{"compound": "InGaZnO4 in a low-density amorphous state at 5.53 g/cm³", "system": "O atom (bonded to 2 Ga and 1 Zn; 2.80 Å from the defect) at an O vacancy (charge 0; the missing O was bonded to 1 In, 2 Ga and 1 Zn; nearest metals Zn at 1.5 Å, Ga at 1.7 Å, Ga at 2.3 Å, In at 2.4 Å and Ga at 3.7 Å)", "method": "r2SCAN meta-GGA", "remark": "not checked against measurements; a learned potential made the glass; with the core hole its sign may differ", "initial-state O 1s core-level shift (CLS) from the mean O binding energy in the defect-free film [eV]": 0.32, "initial-state O 1s core-level binding energy shift relative to the same atom in the defect-free structure [eV]": 0.13}